{"formula": "hafnium zirconium nitride HfZr2N3", "sg": "P-3m1, No. 164", "case": "(10-10) facet, d_slab = 11.1 Å", "xc": "PET-MAD-S 1.6 (machine-learned potential)", "surface energy [J/m2]": 2.56}